Computed values

## monoclinic CoBa<sub>3</sub>O<sub>6</sub> (C2/m, No. 12)
r²SCAN results
density of states within about 0.2 eV of the Fermi level: 0.391 states/eV per atom
spin polarisation near the Fermi level: -99.80 %

## GaAl2B2P5 (Imm2)
r²SCAN results
hole mass (harmonic mean over directions): 0.351 m_e

## cubic ScLiRb<sub>2</sub>F<sub>6</sub> (Fm-3m, No. 225), lattice parameters set to Rb<sub>2</sub>LiGaF<sub>6</sub> values
N12 results
lowest optical phonon at the zone centre (negative if imaginary): 105.1 cm⁻¹
mean electronic relative permittivity: 2.280
long-wavelength refractive index (mean over directions): 1.510
birefringence (extraordinary less ordinary index): 0.000

## tetragonal ZnCu<sub>2</sub>Sc<sub>3</sub> (P4/mmm, No. 123)
PET-OMat-S (machine-learned potential) results
shear modulus (Hill average): 39.48 GPa
Young's modulus (Hill average): 101.6 GPa
elastic constant C11: 117.2 GPa
elastic constant C12: 61.61 GPa
elastic constant C13: 62.05 GPa
elastic constant C33: 109.5 GPa

## tetragonal CuAuPd<sub>4</sub> (P4/mmm, No. 123)
PBEsol results
volume: 14 Å³/atom

## rhombohedral AuPt<sub>3</sub>Ca<sub>2</sub> (R-3m, No. 166)
PBEsol results
density of states within about 0.2 eV of the Fermi level: 0.618 states/eV per atom
shear modulus (Hill average): 58.40 GPa
Young's modulus (Hill average): 153.4 GPa
elastic constant C11: 230.7 GPa
elastic constant C12: 97.80 GPa
elastic constant C13: 88.13 GPa

## tetragonal KNa<sub>2</sub>PS<sub>4</sub> (I-42m, No. 121)
PBEsol results
lowest optical phonon at the zone centre (negative if imaginary): 63.88 cm⁻¹
mean electronic relative permittivity: 3.718
long-wavelength refractive index (mean over directions): 1.928
birefringence (extraordinary less ordinary index): 0.000

## rhombohedral NiCo<sub>2</sub>Ge<sub>2</sub> (R3m, No. 160), uniaxial strain ∥ [11-20]: +0.8%
r²SCAN results
density of states within about 0.2 eV of the Fermi level: 0.494 states/eV per atom
energy relative to the unstrained cell: 0.391 meV/atom
uniaxial stress, positive in tension: 1.266 GPa

## tetragonal Ga<sub>2</sub>AgLiS<sub>4</sub> (I-42m, No. 121)
PBEsol results
volume: 20 Å³/atom

## orthorhombic BiAuOTe (Cmme, No. 67), P = 4.5 GPa
PBEsol results
calculated band gap: 0.0 eV

## hexagonal ordered W<sub>0.4</sub>Mo<sub>0.6</sub>N (P-6m2, No. 187)
PET-MAD-S 1.6 (machine-learned potential) results
formation energy: -0.3 eV/atom

## orthorhombic ordered Cd<sub>0.5</sub>Zn<sub>0.5</sub>Se<sub>0.25</sub>Te<sub>0.75</sub> (Pmm2, No. 25)
LDA results
hole mass (harmonic mean over directions): 0.151 m_e